First-principles data

r2SCAN run on Ga5Al3AsSb7 (Pmm2, No. 25) finished: ΔHf = -0.26 eV/atom
r2SCAN run on Rb2K2Ag2AsP (P1, No. 1), P1 chemical order, 50% hetero-pairs finished: ρ = 3.882 g/cm^3, average distance from each atom to its closest neighbor = 2.949 Å, cell parameter a = 8.742 Å, unit-cell edge length b = 8.950 Å, lattice constant c = 9.969 Å